Crystal; Case; Theory; Remark; C 1s binding energy (referenced to the vacuum level of the adsorbate-free surface, calibrated to one measured line) [eV]
Si(100)-(2×1) with two Cl atoms per dimer, one at each end; "C atom (in CH3; bonded to 3 H, and to Si of the surface) of reacted GaMe3 (split into C2H6ClGa (with Cl from the slab, with no bond to the surface) and CH3 (on Si)), surface coverage 0.85 nm⁻²"; r2SCAN ΔSCF on r2SCAN+rVV10 geometries; "its lab check passed, but had no case like this; other products may be lower"; 289.32